formula; system; theory; remark; result
diamond-cubic Ge; C–N defect pair (CGe–NGe), total spin moment of 1 μB in the 0 charge state and 0 μB in the -1 charge state; HISS; such values missed their lab check; "vertical emission energy if radiative (electron capture at charge 0) 0.30 eV; vertical photoionization energy (electron release from charge -1) 0.64 eV; vertical emission energy if radiative (hole capture at charge -1) 0.42 eV; vertical photoionization energy (hole release from charge 0) 0.76 eV"
hydrogen interstitial (H_i) in amorphous In-Ge oxide with In:Ge = 5:1; -; HSE06 (relaxed in HSE06); "a learned potential made the glass; probably too shallow; leaves out levels buried in the valence band"; standard deviation over sites of the filled Kohn-Sham level of H (charge -1) 0.17 eV
Cl atom transfer from adsorbed SiCl3CH3 to the Si-terminated Mo5Si3(110) surface, leaving SiCl2CH3*; -; harmonic transition-state theory on r2SCAN+rVV10//rev-vdW-DF2; the same calculation in rev-vdW-DF2 missed its lab check on barriers; "log10 of the forward rate constant in s⁻¹ (200 °C) 4.6; log10 of the forward rate constant in s⁻¹ (300 °C) 5.9; log10 of the forward rate constant in s⁻¹ (400 °C) 6.8; log10 of the backward rate constant in s⁻¹ (300 °C, per site at unit coverages) -4.7; log10 of the reaction probability per collision from the gas (300 °C) -6.7"
amorphous indium gallium zinc oxide with an atomic ratio of In:Ga:Zn = 1:3:6; "O atom (bonded to 1 In, 2 Ga and 1 Zn; 2.86 Å from the defect) at an O vacancy holding one H (charge +1; as H on metal; the missing O was bonded to 2 Ga and 1 Zn; nearest metals Ga at 1.8 Å, Ga at 1.8 Å, Zn at 2.6 Å, Zn at 3.2 Å and Ga at 3.4 Å)"; LAK on r2SCAN geometries; "such values missed their lab check; a learned potential made the glass; the sign means little, as η is near 1"; quadrupole coupling C_Q of ¹⁷O -4.05 MHz
[Te(HO2)(OH)3](aq); "seesaw, singlet, ligand bound by 1 O, protonated at O; ligand, in any protonation state: peroxide"; B3LYP-D4/C-PCM with no outer waters; -; highest harmonic wavenumber 3736 cm-1
amorphous ternary oxide containing indium and zinc in a mole ratio of 5 to 1; "O atom (bonded to 4 In; 3.88 Å from the defect) at interstitial H (charge +1; as a hydroxyl; nearest metals Zn at 2.4 Å, In at 2.6 Å, Zn at 2.7 Å, In at 2.7 Å and In at 2.8 Å)"; LAK on r2SCAN geometries; "such values missed their lab check; a learned potential made the glass"; quadrupole coupling C_Q of ¹⁷O 2.31 MHz
SiH3Cl* → SiH3* + Cl* on a RuSi(110) slab (CsCl type, Ru/Si-terminated) with a preadsorbed Cl coverage of 7.2 nm⁻²; slab cell with a surface area of 0.97 nm²; RPBE//rev-vdW-DF2; "not checked against measurements; the layer rearranges into a higher form than its reference, and a lower one may exist"; reaction energy (each species adsorbed separately) 0.44 eV
the aqueous cleavage of the Si-C bond of SiF3-CH2Si(OH)3 (a cluster model of SiC or SiCO) by acid hydrolysis with H3O⁺; 3 further explicit waters, etchant at 1 mol/L, associative path; ωB97M-V/C-PCM//B3LYP-D4; "this method missed its lab check; probably too high, as the hydronium must stay beside the bond"; "Gibbs energy barrier at 25 °C (largest rise from the reactants or any minimum reached first) 198.1 kJ/mol; log10 of the Eyring rate per bond in s⁻¹ (25 °C, 1 mol/L of etchant) -21.9"
one Se atom on free-standing monolayer 1H-WSe2 with two Se vacancies, one in each face and as close as they can be; -; HSE06-D3(BJ) on r2SCAN+rVV10 geometries; "r2SCAN+rVV10 missed the one such barrier measured; bonds of the sheet break open; changing places with one of the sheet's atoms may be far easier; partly strain, at r2SCAN+rVV10's lattice constant"; "energy relative to the free atom (at the transition state for passing through) -3.08 eV; energy relative to an adatom on the pristine sheet (at the transition state for passing through) -1.67 eV"
magnesium-doped HfO2 in the polar Pca2_1 phase, Mg on 3.12% of cation sites with compensating V_O on 1.56% of O sites; (001) layer under equibiaxial strain of +2%, one Hf31MgO63 special quasi-random cell, domain-wall-free switching through Pbcm with oxygen displaced across the cation layers; HSE06 on r2SCAN+rVV10 geometries; not checked against measurements; switching barrier 197.6 meV per formula unit
amorphous In-Ga-Zn oxide (In:Ga:Zn = 3:2:1); "O atom (neighbours Ga at 1.81 Å (which has 4 O), Ga at 1.86 Å (5 O), In at 2.35 Å (6 O); 2.6 Å from the defect) at interstitial H (charge -1; as H on metal; nearest metals In at 1.8 Å, In at 1.9 Å, In at 2.7 Å, In at 3.0 Å and Zn at 3.2 Å)"; r2SCAN ΔSCF; "not checked against measurements; a learned potential made the glass; usually not the lowest form at this charge; without the cell's charged background, about 0.2 eV higher per unit of positive charge"; core-level O 1s binding-energy shift (relative to its element's mean in the defect-free film) -0.03 eV
the reaction Ru(cymene)(chd)* → Ru(cyclo[C(CH(CH3)2)CHCHC(CH2)CHCH])(chd)* + H* on Ru(0001) precovered with 7.5 O per nm²; 1.59 nm² cell, chd: 1,3-cyclohexadiene, cymene: p-cymene; harmonic transition-state theory on rev-vdW-DF2; "this method missed its lab check on clean surfaces' barriers; includes a transfer of charge that depends on the cell, and is probably overstated; may be too fast, as any rise to the separated fragments isn't counted"; "log10 of the forward rate constant in s⁻¹ (200 °C) 7.6; log10 of the forward rate constant in s⁻¹ (300 °C) 8.4; log10 of the forward rate constant in s⁻¹ (400 °C) 9.0"